Computed values

CuAu-ordered GaAlN2 [#115], pressurized to 10 GPa
functional: DFT-PBEsol
volume: 10 Å³ per atom

P4SeTe5 [#12]
functional: DFT-PBEsol
volume: 24 Å³ per atom

PdAl2Se4 [#121]
functional: DFT (r2SCAN)
density: 4.718 g/cm³
mean distance to the nearest neighbour: 2.418 Å
lattice constant a: 5.256 Å
lattice constant c: 12.14 Å
mean distance from the Pd site to its 4 nearest neighbours: 2.519 Å

CsCaLaI6 [P312]
functional: PET-MAD-S 1.6 (machine-learned potential)
elastic constant C44: 4.11 GPa
Poisson's ratio (Hill average): 0.343
longitudinal speed of sound in a polycrystal: 1.833 km/s
transverse speed of sound in a polycrystal: 0.897 km/s
elastic Debye temperature: 79.19 K

SrLaSi4 [#119]
functional: hybrid DFT (HSE06)
theoretical band gap: 0.0 eV

SnGeO2 [#7]
functional: r2SCAN+rVV10
volume: 17 Å³ per atom

MgZnPbSnS4 [P2/m]
functional: DFT-PBEsol
volume: 21 Å³ per atom

GaAlSb2 [#26]
functional: DFT (LDA)
theoretical smallest direct gap: 0.506 eV

NbNiAg [#194]
functional: hybrid DFT (HSE06)
volume: 15 Å³ per atom

NaLi2YSb2 [#164]
functional: DFT-PBEsol
lowest optical phonon at the zone centre (negative if imaginary): 96.65 cm⁻¹

ZrPt3S8 [#164]
functional: rVV10
lowest optical phonon at the zone centre (negative if imaginary): 24.14 cm⁻¹

AlPSiS [#156]
functional: r2SCAN+D3(BJ)
hole mass (harmonic mean over directions): 0.553 m_e

InAl3P2As2 [#115]
functional: DFT-PBEsol
remark: without LO-TO splitting
top optical phonon: 417 cm⁻¹

La3LuO6 [#156], pressurized to 5 GPa
functional: hybrid DFT (HSE06)
change in volume: -3.693 %

BaCaN4 [C2], -1% biaxial strain in the (001) plane
functional: hybrid DFT (HSE06)
theoretical band gap: 0.0 eV

FeIrNi [#107]
functional: DFT-PBEsol
density: 14.22 g/cm³
mean distance to the nearest neighbour: 2.504 Å
lattice constant a: 2.610 Å
lattice constant c: 10.51 Å
mean distance from the Ir site to its 12 nearest neighbours: 2.589 Å

Sr3P2 [C2/m]
functional: hybrid DFT (HSE06)
energy of formation: -1.2 eV per atom
experimental value: Sr3P2 (phase not stated): formation enthalpy -152 kcal/mol (298 K)

BaSrCaFeO5 [#44], pressurized to 8 GPa
functional: MVS
remark: doubtful
net moment: 0.4 μB per atom

Na2Al2PoTe3 [Fmm2]
functional: PET-MAD-S 1.6 (machine-learned potential)
energy of formation: -0.8 eV per atom

YScGe2O7 [#5]
functional: SevenNet-0+D3(BJ) (machine-learned potential)
bulk modulus: 123 GPa

SrCa2Zn3 [#123]
functional: WC
density of states within about 0.2 eV of the Fermi level: 0.690 states/eV per atom

Cs2K2Mg4SbAs3 [#107]
functional: DFT-PBEsol
longitudinal speed of sound in a polycrystal: 3.325 km/s
transverse speed of sound in a polycrystal: 1.957 km/s
elastic Debye temperature: 207.7 K

NbIr2 [#63]
functional: hybrid DFT (HSE06)
density of states within about 0.2 eV of the Fermi level: 0.491 states/eV per atom

ZrNi2Si2 [#139]
functional: hybrid DFT (HSE06)
lowest optical phonon at the zone centre (negative if imaginary): 173.6 cm⁻¹